Computed values

Formula & Space group & Case & Theory & Remark & Result \\
\hline
zircon-type PrCrO$_{4}$ & - & - & r²SCAN+U and HSE06 & has imaginary modes & electronic permittivity 3.91; refractive index 1.98; birefringence 0.186; reflectance below the gap 0.108; electronic polarisability 10.3 Å³ per formula unit; highest polar longitudinal frequency 963 cm-1 \\
Ba3 Mn1 O9 Sb2 & P$\bar{3}$m1, no. 164 & at T = 300 K & r²SCAN+U & - & lattice thermal conductivity 4.4 W/(m K); isotopically pure lattice thermal conductivity 4.4 W/(m K); lattice thermal conductivity in 100 nm grains 3.2 W/(m K); lattice thermal diffusivity 1.8 mm²/s; isochoric heat capacity 2.46 MJ/(m³ K); heat capacity weighted anharmonic linewidth percent of frequency 2.3 \\